Simulation summary

Task: estimate the DFT (r2SCAN) result for Y2CoPtB in #123 (-1.5% biaxial strain in the (110) plane).
Answer: density of electronic states g(E) within roughly 0.2 eV on either side of the Fermi level 0.570 states/eV per atom, E(ε) − E(0) 5.410 meV atom⁻¹ and average in-plane stress (σxx + σyy)/2 (tensile > 0) -3.319 GPa